tetragonal RbLa₉Ir₄O₂₄ (rubidium lanthanum iridium oxide) [I4/m]
functional: r²SCAN
Pugh ratio (K/G): 2.38
vl: 5.10 km/s
transverse wave speed cT: 2.65 km/s
average elastic wave velocity vm: 2.97 km/s
TD: 365 K
minimum lattice contribution to the thermal conductivity: 0.99 W/mK

orthorhombic intermetallic La₃Zn₃In₂ [Cmcm]
functional: r²SCAN
remark: metallic, and in good metals electrons carry most of the heat
Pugh ratio (K/G): 1.85
vl: 3.68 km/s
transverse wave speed cT: 2.06 km/s
average elastic wave velocity vm: 2.29 km/s
TD: 231 K
minimum lattice contribution to the thermal conductivity: 0.49 W/mK